[transition-state theory on r2SCAN-D4//PBE0-D3(BJ)] gas-phase reaction Ti(C5Me5)(NMe2)3 → Ti(C5Me5)H(NMe2)2 + MeN=CH2 (remark: not checked against measurements): log10 of the high-pressure-limit unimolecular rate constant k∞ in s⁻¹ at 200 °C = -10.3, log10 of the high-pressure-limit unimolecular rate constant k∞ in s⁻¹ at 300 °C = -6.2, log10 of the high-pressure-limit unimolecular rate constant k∞ in s⁻¹ at 400 °C = -3.4
[transition-state theory on ωB97M(2)//PBE0-D3(BJ)] gas-phase reaction Sc(iBu)3 → ScH(iBu)2 + Me2C=CH2 (remark: not checked against measurements; the saddle lies below the separated products): log10 of the high-pressure-limit unimolecular rate constant k∞ in s⁻¹ at 200 °C = 5.2, log10 of the high-pressure-limit unimolecular rate constant k∞ in s⁻¹ at 300 °C = 6.6, log10 of the high-pressure-limit unimolecular rate constant k∞ in s⁻¹ at 400 °C = 7.6